First-principles data

Task: estimate the BEEF-vdW on rev-vdW-DF2 geometries result for an ordered monolayer of the sulfonic acid C6H6O3S (R-SO3H → RSO3* + ½ H2, R = phenyl) on pristine (110) facet of Mo (packing density 4.09 molecules/nm², 2 per supercell) (remark: not checked against measurements).
Answer: per-molecule reaction energy ΔE_r (from the uncoated surface and gaseous reactant, ΔE_r < 0 favorable) -2.48 eV and work function Φ of the uncoated substrate 4.80 eV

Q: What does PBEsol on rescaled r²SCAN geometries give for a freestanding 2.84 nm (10-10) film of trigonal Ni2Al3 [P-3m1] (25-atomic-layer slab with two Al-terminated surfaces) (remark: this method missed its lab check on elements' work functions)?
A: The work function Φ is 4.00 eV.

Q: What does DD-PBE0 on HSE06 geometries give for an aluminum-on-silicon substitution next to a beryllium-on-silicon substitution in 4H-silicon carbide [P6_3mc] (4H polytype, charge 0, spin 1/2, on the hexagonal site of Si and the quasi-cubic site of Si, about Cs symmetry, nucleus: C with 1 Be at 1.74 Å, 2 Si at 1.85 Å and 1 Al at 2.08 Å, 3.05 Å from the atom with the most spin) (remark: the ground state is unsure; may be spin-contaminated; rough, as it's sensitive to the k-mesh)?
A: The ¹³C isotropic hyperfine parameter a_iso is 3.25 MHz and the dipolar ¹³C hyperfine coupling constant T (A∥ = a_iso + 2T) is -12.0 MHz.

Task: estimate the ωB97M-V//ωB97X-D3(BJ) result for the vapor-phase conversion of RhH(CO)4 and NH2 into Rh(CO)4 and NH3 by an abstraction mechanism (remark: this method missed its lab check on activation energies).
Answer: activation enthalpy ΔH‡ at 298 K for the doublet pathway from isolated reactants -2.1 kJ mol⁻¹

Task: estimate the r2SCAN meta-GGA result for migration of the helium interstitial in orthorhombic molybdenum mononitride [Pnma] (remark: not checked against measurements).
Answer: migration energy for three-dimensional diffusion excluding zero-point energy 1.70 eV and migration energy for three-dimensional diffusion including zero-point energy 1.67 eV

Q: What does DFT (PBEsol) give for the band of the Si-O stretch of OH bonded to Si (mixed with the bend of OH bonded to Si; motion of the slab's own bonds; the higher in wavenumber of 2 such; 2 modes per cell) at the reacting site after the step O-SiMe3* + AlMe2(OiPr) → O-AlMe(OiPr)* + SiMe4 (earlier: SiMe3(NMe2) binds at O-H and loses NMe2 as HNMe2) on alpha-cristobalite SiO2 (101) surface carrying 4.9 × 10¹⁴ single silanols/cm² (cell area 1.6 nm²) (remark: such values missed their lab check in r2SCAN+rVV10; the product may have lower forms)?
A: The intensity-weighted average harmonic wavenumber is 989 cm⁻¹.

Task: estimate the r²SCAN+rVV10//rev-vdW-DF2 result for the reaction Ti(CH3CH(CH3)O)4* → TiO(CH3CH(CH3)O)3* + CH3CHCH3* on N/Ti-terminated TiN(100) (remark: this method puts whole depositions too far uphill).
Answer: reaction energy E_rxn, non-interacting separate adsorbates -0.52 eV

Q: What does DFT-LDA give for the layered Ruddlesden-Popper perovskite Sr4Zr3O10 (biaxially strained (001) film, ε = -2%, space group P21/c) (remark: not checked against measurements; the Ruddlesden-Popper cell can't hold tilts that may lower it)?
A: The strain energy with respect to the stress-free structure is 144.0 meV per formula unit and the avg. in-plane stress (tensile +, compressive −) is -4.6 GPa.

Task: estimate the DD-r²SCAN result for interstitial oxygen in ferroelectric orthorhombic hafnium oxide (net spin moment: 0 μB for charge +2, 1 μB for charge +1, metastable defect configuration for charge +1) (remark: one charge is never the lowest (negative U)).
Answer: mass-weighted structural difference ΔQ = (Σ m_i ΔR_i²)^½ between charge states +2 and +1 3.88 amu^½ Å and max. atomic displacement, +2/+1 0.35 Å

Q: What does r2SCAN meta-GGA give for cubic scandium trialuminide [Pm-3m] (L1_2, 8 GPa constant pressure, tensile load along [100], other stress components relaxed, stress and strain referenced to the state under pressure)?
A: The minimum acoustic wave modulus ρv_min² (15% strain in tension) is 0.3 GPa.

Q: What does r²SCAN+rVV10//rev-vdW-DF2 give for CH3OH adsorbed on Rh(111) precovered with 1.3 acac per nm² (1.57 nm² cell, acac: acetylacetonate) (remark: the same calculation in rev-vdW-DF2 missed its lab check on clean surfaces; the slab's lower magnetic state isn't used)?
A: The surface binding energy of the adsorbate, E_b (negative if bound) is -1.01 eV.

Task: estimate the transition-state theory with Eckart tunneling on PBE0-D3(BJ)//ωB97X-D3(BJ) result for the gas-phase abstraction Cu(iPr-amd) + NH2 → Cu(CH3CH(CH3)NC(CH3)NC(CH3)CH3) + NH3 (iPr-amd: N,N'-diisopropylacetamidinate) (remark: not checked against measurements; in ωB97M-V at 300 °C it's limited by collisions, so only an upper bound; overstated, as the saddle lies below the reactants).
Answer: log10 of the bimolecular rate constant in cm³/(molecule·s) at 100 °C (high-pressure limit) -9.2, log10 of the bimolecular rate constant in cm³/(molecule·s) at 200 °C (high-pressure limit) -9.2, log10 of the bimolecular rate constant in cm³/(molecule·s) at 300 °C (high-pressure limit) -9.1 and log10 of the bimolecular rate constant in cm³/(molecule·s) at 400 °C (high-pressure limit) -9.1